{"compound": "Bi5S7", "space_group": "C2/m, #12", "system": "neutral vacant S site (site 2 of 4), simulation box of 36 atoms", "method": "HSE06", "D(E) averaged from about 0.4 eV below to about 0.4 eV above E_F [states/eV per atom]": 0.092}
{"compound": "B2LaNRh2", "space_group": "I4/mmm, #139", "system": "neutral vacant La site, simulation box of 30 atoms", "method": "SG4", "D(E) averaged from about 0.4 eV below to about 0.4 eV above E_F [states/eV per atom]": 0.239}
{"compound": "Ga2RhSc4Zn", "space_group": "R-3m, #166", "system": "neutral Ga antisite on the Zn site, simulation box of 32 atoms", "method": "HSE03", "D(E) averaged from about 0.4 eV below to about 0.4 eV above E_F [states/eV per atom]": 0.406}
{"compound": "CaIn4Pd", "space_group": "P21/m, #11", "system": "neutral vacant In site (next to 6 In), simulation box of 24 atoms", "method": "r2SCAN", "D(E) averaged from about 0.4 eV below to about 0.4 eV above E_F [states/eV per atom]": 0.391}